DFT results

Calculations on Sr$_2$Ga$_2$SiO$_7$ [P2$_1$, #4] with r2SCAN yield a per-atom electron population of the occupied Ga(4s) states of 0.5, a barycentre of the filled part of the Ga 4s band referenced to the valence band edge E$_v$ of -5.33 eV, a per-atom electron population of the occupied Ga(4p) states of 0.8, a barycentre of the filled part of the Ga 4p band referenced to the valence band edge E$_v$ of -3.08 eV, a per-atom electron population of the occupied Si(3p) states of 0.9 and a barycentre of the filled part of the Si 3p band referenced to the valence band edge E$_v$ of -3.92 eV.